DFT results

DFT (PBE) predicts that ScGaIn₂O₆ (space group R3) (remark: doubtful) has a harmonic mean of the directional hole effective masses of 2.961 m_e. DFT (PBEsol) predicts that a tin-on-indium substitution (site 3 of 4) in In₂AlP₂Sb (space group P3m1) (1 of 12 replaced) has a calculated HOMO-LUMO gap of 0.000 eV. vdW-DF-C09 predicts that the (100) surface plane of Ti₂Cu (space group I4/mmm) (5.8-Å-thick slab) (remark: doubtful: it includes the strain energy of another functional's geometry) has a specific surface energy of 2.65 J/m². DFT (PBE) predicts that the (100) surface plane of MoP₂ (space group C2/m) (7.4-Å-thick slab) has a work function Φ of 4.60 eV. PET-OMAD-S (machine-learned potential) gives NbWGe₂Si₂ (space group Cm) a compression modulus of 173 GPa. DFT (PBEsol) gives the (100) surface plane of B11 TiCu (10.9-Å-thick slab) a N(E) within ~0.2 eV of EF of 0.876 states/eV per atom. DFT (PBEsol) predicts that δ′-Ti₂N has a unit cell dimension a of 4.108 Å and a unit-cell parameter c of 8.775 Å. When Ti2N (I41/amd) is measured, a = 4.144, c = 8.787 Å (δ'). DFT (PBEsol) predicts that hexagonal Gd₂O₃ has a unit cell dimension a of 3.705 Å, a unit-cell parameter c of 5.834 Å, a mass per unit volume of 8.677 g/cm^3, a mean nearest-neighbour distance of 2.299 Å and a separation of the closest pair of atoms of 2.229 Å. Experimentally, Gd2O3 (phase not stated) has a density of 7.407 g/cm³ (powder, 288 K, printed as relative density). r2SCAN meta-GGA predicts that ScNb3Re2 (space group Imm2) has an atomic volume of 18.0 Å3/atom. r2SCAN meta-GGA predicts that a neutral silver monovacancy (next to 8 Ag, 2 In and 2 Sn) in Ag₆InSn (space group P4/mmm) (32-atom host supercell, chemical potentials taken from the elemental phases) (remark: doubtful: it includes the strain energy of another functional's geometry) has a ΔEf of 0.39 eV. DFT (PBE) gives the (010) surface plane of Ta₂NbCN₂ (space group Amm2) (4.6-Å-thick slab) a mean nearest-neighbour distance of 2.010 Å, a slab thickness between the outermost nuclei of 3.717 Å and a separation of the closest pair of atoms of 1.973 Å. vdW-DF2 gives the (001) surface plane of SeS (space group P4/mmm) (11.0-Å-thick slab) a N(E) within ~0.2 eV of EF of 0.434 states/eV per atom. revPBE+D3(BJ) gives akimotoite (MgSiO3) (space group R-3) (remark: doubtful: the cell isn't fully relaxed) a CBM effective mass of 0.40 m_e. PBE+D3(BJ) gives the (010) surface of Al3GaP4 (space group Cm) (3.9 Å film) (remark: doubtful: it includes the strain energy of another functional's geometry) a specific surface energy of 0.94 J/m². DFT-LDA gives a free-standing 2D crystal of ordered Mg₀.₅Zn₀.₅I₂ (space group P2/m) (2-layer stack) an E_vac − E_VBM of 6.42 eV. DFT-LDA gives RuPtNi₄Si₆ (space group I4̄2m) a N(E) within ~0.4 eV of EF of 0.477 states/eV per atom. DFT (PBE) gives the (100) surface of monoclinic GaAlO3 (space group C2/m) (5.8 Å film) a CBM depth below vacuum of 3.76 eV. r2SCAN meta-GGA gives the (100) surface plane of NiSi (space group Pmmn) (8.9-Å-thick slab) a work function Φ of 4.84 eV. As measured, NiSi (Pnma) has a work function of 4.84 eV. GFN1-xTB (tight binding) gives Ga₇Al₇Sb₂As₁₂ (space group R3) (dopants on mutually distant sites) a pair interaction energy (negative = attractive) of -0.051 eV. DFT (PBEsol) gives SrPbHfTiO₆ (space group Pmm2) a harmonic mean of the directional hole effective masses of 0.539 m_e and an ω_max(Γ) of the simulation cell of 799.8 cm⁻¹. GFN1-xTB (tight binding) predicts that a free-standing 2D crystal of ordered MoSe₀.₅S₁.₅ has a calculated E_gap of 1.25 eV. DFT (PBE) gives the (100) surface plane of MoCoSi (space group Pnma) (6.0-Å-thick slab) a mean nearest-neighbour distance of 2.352 Å, a slab thickness between the outermost nuclei of 5.881 Å and a separation of the closest pair of atoms of 2.262 Å. PBE+D3(BJ) gives a sheet of Bi2Te3-type In2Te3 (space group R-3m) (2 layers) a cleavage energy of 0.55 J/m². SevenNet-0 (machine-learned potential) predicts that Na₈SnGeO₆ (space group P1) has an E_form of -1.45 eV/atom.